Simulation summary

| compound | symmetry | case | method | d_NN(In), bulk, q = 0 [Å] | Löwdin atomic charge on In in the bulk (q = 0) [e] | m_Hirshfeld(In) in the bulk, q = 0 [μB] | bulk defect relaxation volume (q = 0) [Å^3] |
|---|---|---|---|---|---|---|---|
| InP | F-43m, cubic | In_P at the In core of the 90° Shockley partial dislocation, Burgers vector 1/6⟨112⟩, line along ⟨110⟩, glide plane (111), core structure: glide set, with the double-period reconstruction, one defect per 16.7 Å of line | r2SCAN meta-GGA | 2.74 | -0.16 | 0.51 | 18.3 |